Calculated properties

Crystal; Symmetry; Method; Remark; ΔH_f [eV per atom]; experiment
ordered Zr₀.₅Hf₀.₅Si; Pmmm; DFT-PBE; -; -0.51; -
BiLiPd₂; Pm3̄m; DFT-PBEsol; -; -0.34; -
Sr2SnTiO6; I4/m; MACE-MPA-0 (machine-learned potential); -; -2.83; -
Mn4GaAlB4; C2/m; SevenNet-0 (machine-learned potential); -; -0.45; -
NbSiC₂; P3m1; PET-OMat-S (machine-learned potential); -; 0.08; -
Zr₄SiC; Imma; DFT-PBEsol; -; -0.43; -
HgPb₂S₃; P3̄m1; rSCAN; doubtful: it includes the strain energy of another functional's geometry; -0.47; -
Mn₄FeCdO₈; F4̄3m; PBE+U; -; -1.82; -
ordered In₁.₅Al₀.₅BN₃; Amm2; r2SCAN+rVV10; doubtful: it includes the strain energy of another functional's geometry; -0.11; -
Ta₄CN; P3̄; DFT-PBEsol; -; -0.87; -
Ni₃Pt₃Fe₂; P4mm; AM05; doubtful: it includes the strain energy of another functional's geometry; -0.13; -
Ga3AlP4; R3m; DFT (LDA); -; -0.48; -
delta-niobium(III) nitride; -; rSCAN; doubtful: it includes the strain energy of another functional's geometry; -1.17; NbN (phase not stated): formation enthalpy = -235.1 kJ/mol (298 K)
ordered Ta₀.₅Nb₀.₅Sb; Pc; SevenNet-0+D3(BJ) (machine-learned potential); -; -0.06; -
Ti₂ZrPb₃O₉; P4/mmm; DFT-PBEsol; -; -2.43; -
BiCs₂SbTe₄; C2/m; DFT-r2SCAN; -; -0.68; -